Simulation summary

[r²SCAN+rVV10] Bi3La7N2 (I4/mmm): ε_2^inter(0.5 eV) = 41, ε_2^inter(0.75 eV) = 31, ε_2^inter(1 eV) = 22, ε_2^inter(1.25 eV) = 13, ε_2^inter(1.5 eV) = 7.8, ε_2^inter(2 eV) = 6.4